Within DFT (r2SCAN), orthorhombic Zn2MnH5 (Imm2) is found to have a Bader partial charge averaged over Mn sites of 0.49 e, a Bader partial charge averaged over Zn sites of 0.73 e and a Bader partial charge averaged over H sites of -0.39 e.